Simulation summary

According to r²SCAN+rVV10, C13H24N2O (space group P2/c, no. 13) has a formation energy of -0.23 eV per atom.
According to r²SCAN, PtZrSi (space group Pnma, no. 62) has a formation energy of -1.24 eV per atom.
At the r²SCAN level, Rh2CoRb3S6 (space group C2/m, no. 12) shows a formation energy of -0.85 eV per atom.
According to r²SCAN, BiGaSc4O (space group Cmcm, no. 63) has a formation energy of -1.34 eV per atom.
At the r²SCAN+rVV10 level, HgEuRbSe3 (space group Cmcm, no. 63) shows a formation energy of -1.28 eV per atom.
According to r²SCAN+rVV10, C14H18ClN3O4 (space group P-1, no. 2) has a formation energy of -0.31 eV per atom.
According to r²SCAN, Ba2AlF7 (space group C2/c) has a formation energy of -4.04 eV per atom.
At the r²SCAN level, InMg4Ca5 (space group P4/mmm, no. 123) shows a formation energy of -0.19 eV per atom.
According to r²SCAN, AuAgCa4N2 (space group Amm2, no. 38) has a formation energy of -0.82 eV per atom.
At the r²SCAN level, Ag3In2Sn2 (space group C2/m) shows a formation energy of 0.07 eV per atom.
According to r²SCAN+rVV10, Bi3InTe6 (space group Cmc21) has a formation energy of -0.19 eV per atom.
According to r²SCAN+rVV10, Sn4AlS6 (space group Cc, no. 9) has a formation energy of -0.55 eV per atom.
According to r²SCAN, Cu2CaF6 (space group C2/m, no. 12) has a formation energy of -2.60 eV per atom.
According to r²SCAN, Y2AuGe (space group P21/m) has a formation energy of -0.96 eV per atom.
At the r²SCAN+rVV10 level, PbTlLiCl6 (space group P-31c, no. 163) shows a formation energy of -1.36 eV per atom.
At the r²SCAN level, RhNiYGe2 (space group P4/nmm, no. 129) shows a formation energy of -0.86 eV per atom.
According to r²SCAN+rVV10, Bi2Yb2RbCs (space group P4mm, no. 99) has a formation energy of -0.82 eV per atom.
At the r²SCAN level, RhCoP (space group F-43m, no. 216) shows a formation energy of -0.60 eV per atom.
At the r²SCAN+rVV10 level, C13H8Cu2N3O4 (space group Cc, no. 9) shows a formation energy of -0.21 eV per atom.
At the r²SCAN level, Hg2Cs3F9 (space group P-3m1, no. 164) shows a formation energy of -2.06 eV per atom.
At the r²SCAN level, CrInZnSe4 (space group Imma, no. 74) shows a formation energy of -0.77 eV per atom.
At the r²SCAN level, Bi2TeO5 (space group P21/c) shows a formation energy of -1.16 eV per atom.
According to r²SCAN, Hf2Ni3Ag (space group P4mm) has a formation energy of -0.31 eV per atom.
At the r²SCAN level, PuY3Li4Se8 (space group R-3m, no. 166) shows a formation energy of -1.91 eV per atom.
At the r²SCAN+rVV10 level, Pu2PaThAs4 (space group P2/m, no. 10) shows a formation energy of -1.43 eV per atom.
According to r²SCAN+U, C16H12N4O22Rb2U (space group P-1, no. 2) has a formation energy of -1.07 eV per atom.
At the r²SCAN level, Cu3AgF9 (space group P2_1/m, no. 11) shows a formation energy of -1.66 eV per atom.
According to r²SCAN+U, K3PuO4(OH)2·2H2O (space group P21/c) has a formation energy of -1.69 eV per atom.
At the r²SCAN level, CaW2Al4 (space group I4/mmm) shows a formation energy of -0.19 eV per atom.
At the r²SCAN level, GaZn2AuLa (space group Imm2, no. 44) shows a formation energy of -0.57 eV per atom.
At the r²SCAN+rVV10 level, TaCo2Se3 (space group P2_1/m, no. 11) shows a formation energy of -0.50 eV per atom.
At the r²SCAN+U level, V12Zn6MgO24 (space group P1, no. 1) shows a formation energy of -2.26 eV per atom.